## Rb2TeS2 [Cmc21, #36], +1% isotropic strain within the (001) plane
PBEsol results
remark: doubtful
static dielectric constant: 12

## ordered AgBSe0.5S1.5 [P1, #1]
PBEsol results
static dielectric constant: 10

## w-BN [P63mc], +3.38% shear strain between [1-100] and [11-20]
r2SCAN+D4 results
static dielectric constant: 7
measured: unstrained BN (phase not stated): static permittivity 4 (ceramic, at 1 MHz)

## Rb3TaSe2Po2 [Fmm2, #42]
r²SCAN results
static dielectric constant: 8

## Zn3Se2Te [Imm2, #44]
PBEsol results
remark: doubtful
static dielectric constant: 11

## B3 beryllium selenide, -0.5% isotropic strain within the (001) plane
LDA results
static dielectric constant: 8

## SrCuYS3 [Cmcm]
PBEsol results
static dielectric constant: 15

## LiSrSb [P-6m2]
PBEsol results
remark: doubtful
static dielectric constant: 20

## ScRhZn4 [F-43m, #216]
r²SCAN results
remark: doubtful
static dielectric constant: 55

## RbNaCdO2 [C2/m, #12]
r²SCAN results
static dielectric constant: 12

## LiBSe2 [I-42d, #122]
PBEsol results
static dielectric constant: 8

## ordered Sr0.8Ba0.2Te [I4/mmm, #139]
r²SCAN results
static dielectric constant: 11

## NaSr2InI2Br4 [P1], at 1 GPa
PBEsol results
static dielectric constant: 9

## β-NbNO, +1% isotropic strain within the (010) plane
r²SCAN results
static dielectric constant: 30

## gallium monoxide [Imm2, #44]
r2SCAN+D3(BJ)-ATM results
static dielectric constant: 8

## ZnAl2SiN4 [I-42m], on the lattice of ZnAl2GeN4
r²SCAN results
static dielectric constant: 9